Computed values

[GGA-PBEsol] Ni3Cu4 (#12), +1.5% [010] uniaxial strain: lattice constant a = 8.245 Å, lattice constant b = 2.525 Å, lattice constant c = 7.414 Å, density = 9.296 g/cm³, mean distance to the nearest neighbour = 2.463 Å, shortest distance from Ni to its first shell of neighbours = 2.439 Å
[rev-vdW-DF2] SnReSe4 (#187), (0001) biaxial strain, ε = +1.6%: lattice constant a = 3.642 Å, lattice constant c = 12.20 Å, density = 7.352 g/cm³, mean distance to the nearest neighbour = 2.663 Å, shortest distance from Re to its first shell of neighbours = 2.582 Å, longest distance from Re to its first shell of neighbours = 2.582 Å
[GGA-PBEsol] CoGa3 (#136), -1.5% [001] uniaxial strain: lattice constant a = 6.193 Å, lattice constant c = 6.257 Å, density = 7.421 g/cm³, mean distance to the nearest neighbour = 2.339 Å, shortest distance from Ga to its first shell of neighbours = 2.336 Å, longest distance from Ga to its first shell of neighbours = 2.840 Å; vs measured: unstrained CoGa3 (CoGa3 type, tP16, P42/mnm): a = 6.26, c = 6.48 Å
[GGA-PBE] LuTiO3Cl (C2/m): lattice constant a = 9.927 Å, lattice constant b = 3.839 Å, lattice constant c = 9.620 Å, density = 5.770 g/cm³, mean distance to the nearest neighbour = 2.076 Å, β of the conventional cell = 105.9 °